First-principles data

Calculations on tetragonal BiOCl (No. 129) with PBE+D3(BJ) yield an elastic constant C33 of 53.36 GPa, an elastic constant C44 of 24.65 GPa and a Poisson's ratio (Hill average) of 0.278. With r²SCAN+D3(BJ), we obtain for hcp Cd an elastic constant C33 of 43.85 GPa, an elastic constant C44 of 16.04 GPa, a Poisson's ratio (Hill average) of 0.310, a longitudinal speed of sound in a polycrystal of 3.130 km/s, a transverse speed of sound in a polycrystal of 1.643 km/s and an elastic Debye temperature of 197.6 K. In experiments on it, the C33 is 51.22 GPa (single crystal, 300 K), the C44 is 19.8 GPa (hexagonal, single crystal, 298 K), the Poisson's ratio is 0.3 (isotropic), the longitudinal speed of sound is 2.8 km/s, the transverse speed of sound is 1.5 km/s (polycrystal, 293 K) and the Debye temperature is 160 K (calorimetric, from Cv measurements). With DFT (LDA), we obtain for tetragonal KNaSe (No. 129) an elastic constant C33 of 42.53 GPa, an elastic constant C44 of 9.78 GPa, a Poisson's ratio (Hill average) of 0.302, a longitudinal speed of sound in a polycrystal of 3.824 km/s, a transverse speed of sound in a polycrystal of 2.038 km/s and an elastic Debye temperature of 219.8 K. Calculations on wurtzite InP (No. 186) with DFT-r2SCAN yield an elastic constant C33 of 136.1 GPa and an elastic constant C44 of 28.63 GPa. With PW91, we obtain for wurtzite GaP an elastic constant C33 of 174.8 GPa and an elastic constant C44 of 42.14 GPa. With DFT-PBE, we obtain for Sc4AlN5 (R-3m) an elastic constant C33 of 444.8 GPa, an elastic constant C44 of 137.6 GPa, a Poisson's ratio (Hill average) of 0.214, a longitudinal speed of sound in a polycrystal of 9.748 km/s, a transverse speed of sound in a polycrystal of 5.882 km/s and an elastic Debye temperature of 872.6 K. Calculations on GaPO4 (I-4) (on the lattice of AlPO4) with DFT-PBE yield an elastic constant C33 of 51.29 GPa, an elastic constant C44 of 20.39 GPa, a Poisson's ratio (Hill average) of 0.179, a longitudinal speed of sound in a polycrystal of 4.242 km/s, a transverse speed of sound in a polycrystal of 2.652 km/s and an elastic Debye temperature of 344.2 K. With DFT-PBEsol, we obtain for trigonal GaAl2Sb3 (No. 156) an elastic constant C33 of 103.5 GPa, an elastic constant C44 of 26.11 GPa, a Poisson's ratio (Hill average) of 0.266, a Vickers hardness (empirical estimate) of 4.464 GPa, a longitudinal speed of sound in a polycrystal of 4.463 km/s and a transverse speed of sound in a polycrystal of 2.521 km/s. With DFT (LDA), we obtain for wurtzite Si0.5Ge0.5 an elastic constant C33 of 205.3 GPa, an elastic constant C44 of 49.00 GPa, a Poisson's ratio (Hill average) of 0.209, a Vickers hardness (empirical estimate) of 9.367 GPa, a longitudinal speed of sound in a polycrystal of 6.443 km/s and a transverse speed of sound in a polycrystal of 3.906 km/s. With optB88-vdW, we obtain for hexagonal TiS2 (No. 186) an elastic constant C33 of 47.22 GPa and an elastic constant C44 of 7.46 GPa. Calculations on trigonal CaGeMoO6 (No. 149) with DFT-PBE yield an elastic constant C33 of 113.2 GPa, an elastic constant C44 of 36.82 GPa, a Poisson's ratio (Hill average) of 0.315, a longitudinal speed of sound in a polycrystal of 6.056 km/s, a transverse speed of sound in a polycrystal of 3.147 km/s and an elastic Debye temperature of 448.8 K. With DFT-PBE, we obtain for rhombohedral MgGeO3 (No. 148) (on the lattice of MgSnO3) an elastic constant C33 of 157.9 GPa, an elastic constant C44 of 33.44 GPa, a Poisson's ratio (Hill average) of 0.226, a longitudinal speed of sound in a polycrystal of 5.864 km/s, a transverse speed of sound in a polycrystal of 3.490 km/s and an elastic Debye temperature of 506.6 K. In experiments on unstrained MgGeO3 (ilmenite structure, R-3), the longitudinal speed of sound is 7.97 km/s (polycrystal) and the transverse speed of sound is 4.21 km/s (polycrystal). With DFT-PBEsol, we obtain for ilmenite-type ZnSnO3 (R-3) an elastic constant C33 of 213.3 GPa and an elastic constant C44 of 27.60 GPa. With DFT-r2SCAN, we obtain for hexagonal CdZn2O3 (No. 186) an elastic constant C33 of 217.6 GPa, an elastic constant C44 of 20.71 GPa, a Poisson's ratio (Hill average) of 0.396, a longitudinal speed of sound in a polycrystal of 5.230 km/s, a transverse speed of sound in a polycrystal of 2.173 km/s and an elastic Debye temperature of 309.9 K. Calculations on hexagonal NbWS4 (No. 187) with GFN1-xTB (tight binding) yield an elastic constant C33 of 90.75 GPa and an elastic constant C44 of 3.78 GPa. With revPBE+D3(BJ), we obtain for wurtzite CdTe (P63mc) an elastic constant C33 of 71.47 GPa, an elastic constant C44 of 9.24 GPa, a Poisson's ratio (Hill average) of 0.397, a longitudinal speed of sound in a polycrystal of 3.159 km/s, a transverse speed of sound in a polycrystal of 1.308 km/s and an elastic Debye temperature of 135.5 K. Measurements on CdTe (F-43m) find a Poisson's ratio of 0.4 and a Debye temperature of 164 K (from elastic constants). Measurements on CdTe (zincblende, F-43m) find a longitudinal speed of sound of 3.4 km/s (300 K) and a transverse speed of sound of 1.7 km/s (300 K). Calculations on hexagonal ReSSe (No. 187) with PBE+D3(BJ) yield an elastic constant C33 of 73.06 GPa and an elastic constant C44 of 25.44 GPa. With PBE+D3(BJ), we obtain for 1T-HfSe2 an elastic constant C33 of 46.46 GPa, an elastic constant C44 of 14.43 GPa and a Poisson's ratio (Hill average) of 0.204. With DFT (LDA), we obtain for tetragonal K2TaNbSe6 (No. 123) an elastic constant C33 of 148.4 GPa, an elastic constant C44 of 22.00 GPa, a Poisson's ratio (Hill average) of 0.316, a longitudinal speed of sound in a polycrystal of 4.664 km/s, a transverse speed of sound in a polycrystal of 2.421 km/s and an elastic Debye temperature of 275.2 K. Calculations on tetragonal CaAl2 (No. 139) with DFT-PBEsol yield an elastic constant C33 of 72.74 GPa and an elastic constant C44 of 38.17 GPa. With DFT-PBE, we obtain for tetragonal BAlN2 (No. 115) an elastic constant C33 of 502.0 GPa and an elastic constant C44 of 210.1 GPa. Calculations on tetragonal MgSnS2 (No. 123) (on the lattice of MgSnSe2) with DFT-PBEsol yield an elastic constant C33 of 82.51 GPa, an elastic constant C44 of 26.62 GPa, a Poisson's ratio (Hill average) of 0.185, a longitudinal speed of sound in a polycrystal of 4.627 km/s, a transverse speed of sound in a polycrystal of 2.875 km/s and an elastic Debye temperature of 326.2 K. Calculations on trigonal Cu2GaAlO4 (No. 164) with DFT-PBEsol yield an elastic constant C33 of 539.1 GPa, an elastic constant C44 of 33.43 GPa, a Poisson's ratio (Hill average) of 0.321, a longitudinal speed of sound in a polycrystal of 6.845 km/s, a transverse speed of sound in a polycrystal of 3.511 km/s and an elastic Debye temperature of 535.9 K. Calculations on rhombohedral MgBr2 (No. 166) (on the lattice of MgCl2) with revPBE+D3 yield an elastic constant C33 of 97.67 GPa, an elastic constant C44 of 24.60 GPa and a Poisson's ratio (Hill average) of 0.302. With vdW-DF-C09, we obtain for hexagonal SnReS4 (No. 187) an elastic constant C33 of 67.88 GPa and an elastic constant C44 of 14.02 GPa. With LAK, we obtain for β-Mg3As2 (No. 164) an elastic constant C33 of 105.7 GPa, an elastic constant C44 of 21.55 GPa, a Poisson's ratio (Hill average) of 0.324, a longitudinal speed of sound in a polycrystal of 5.069 km/s, a transverse speed of sound in a polycrystal of 2.587 km/s and an elastic Debye temperature of 310.9 K. Calculations on hexagonal Y2AlN3 (No. 186) (on the lattice of In2AlN3) with DFT-PBEsol yield an elastic constant C33 of 264.5 GPa and an elastic constant C44 of 3.37 GPa. With DFT-PBEsol, we obtain for tetragonal ordered Cd0.5Zn0.5S (No. 115) (on the lattice of CdZnSe2) an elastic constant C33 of 59.34 GPa, an elastic constant C44 of 31.69 GPa, a Poisson's ratio (Hill average) of 0.214, a longitudinal speed of sound in a polycrystal of 4.106 km/s, a transverse speed of sound in a polycrystal of 2.477 km/s and an elastic Debye temperature of 278.7 K. Calculations on tetragonal Al2Cu (No. 123) with DFT-PBEsol yield an elastic constant C33 of 159.9 GPa and an elastic constant C44 of 55.11 GPa. With DFT (LDA), we obtain for rhombohedral Ag3CuCl2Br2 (No. 166) an elastic constant C33 of 91.80 GPa and an elastic constant C44 of 22.20 GPa. Calculations on trigonal Ge3S2Te (No. 164) with DFT-PBE yield an elastic constant C33 of 96.38 GPa, an elastic constant C44 of 59.31 GPa, a Poisson's ratio (Hill average) of 0.196, a longitudinal speed of sound in a polycrystal of 4.777 km/s, a transverse speed of sound in a polycrystal of 2.936 km/s and an elastic Debye temperature of 342.7 K. Calculations on tetragonal KAgO (No. 139) with DFT-PBEsol yield an elastic constant C33 of 57.71 GPa, an elastic constant C44 of 8.78 GPa, a Poisson's ratio (Hill average) of 0.311, a longitudinal speed of sound in a polycrystal of 3.505 km/s, a transverse speed of sound in a polycrystal of 1.836 km/s and an elastic Debye temperature of 219.5 K.